crystal & symmetry & method & formation energy [eV per atom] \\
\hline
KScC2O6 & R-3, No. 148 & r²SCAN & -2.30 \\